formula & symmetry & system & experimental value & method & remark & result \\
\hline
monoclinic Sn$_2$S$_3$Se & C2/m, No. 12 & isolated sheet, number of layers: 2 & - & LDA & - & energy of cleavage 0.21 J/m² \\
In6AlGaP8 & Pm & - & - & GFN1-xTB (tight binding) & - & V/N 25.2 Å3/atom \\
Si5C & I-4m2 & (100) surface, 7.1 Å film, hydrogen-capped & - & r²SCAN+rVV10 & - & theoretical minimum vertical band gap 0.338 eV \\
tetragonal Sr$_2$SeS & P4/mmm, No. 123 & - & - & GGA-PBE & - & V/N 29.6 Å3/atom \\
monoclinic Ag$_2$Na$_3$Cl$_5$ & C2/m, No. 12 & - & - & SevenNet-l3i5+D3(BJ) (machine-learned potential) & - & bulk modulus B$_0$ 35 GPa \\
InGaN2 & P4/mmm & - & - & MACE-MPA-0 (machine-learned potential) & - & V/N 11.5 Å3/atom \\
SnSiO4 & Pc & - & - & PBEsol+D3(BJ) & doubtful: it includes the strain energy of another functional's geometry & heat of formation -2.13 eV/atom \\
tetragonal NiZr$_2$(101) slab & I4/mcm, No. 140 & t$_{film}$ = 4.0 Å & - & GGA-PBEsol & - & surface energy γ 1.91 J/m² \\
rhombohedral AlGaO$_3$(11$\bar{2}$0) slab & R3c, No. 161 & t$_{film}$ = 9.8 Å & - & GGA-PBE & doubtful: it includes the strain energy of another functional's geometry & surface energy γ 1.76 J/m² \\
MoWS$_4$ & - & isolated sheet & - & GGA-PBE & - & unit-cell edge length a 3.187 Å; unit cell dimension b 5.521 Å; distance between the outermost atomic planes 3.134 Å \\
SnSe2 & I-42d & (110) surface, 13.4 Å film & SnSe2 (P-3m1): electron affinity = 5.18 eV (n-type) & HSE06@PBE & - & electron affinity (EA) 4.73 eV \\
rhombohedral LaNaO$_2$(11$\bar{2}$0) slab & R$\bar{3}$m, No. 166 & t$_{film}$ = 7.2 Å & - & HSE06@PBE & - & theoretical bandgap 3.75 eV \\
silver subfluoride (Ag2F) & P-3m1 & Au substituting for Ag, 1 in 18 & - & r²SCAN & - & D(E) averaged from about 0.4 eV below to about 0.4 eV above E$_F$ 0.110 states/eV per atom \\
AgCuAs2S2 & Pmn21 & (100) surface, 7.8 Å film & - & GGA-PBE & - & electron affinity (EA) 5.04 eV \\
CO2 & P3121 & (0001) surface, 6.1 Å film & - & PBE0@PBE & - & theoretical minimum vertical band gap 8.314 eV \\
cubic CdSe & F$\bar{4}$3m, No. 216 & - & band gap = 1.7 eV (sphalerite, 300 K, direct) & GGA-PBE & - & theoretical bandgap 0.59 eV \\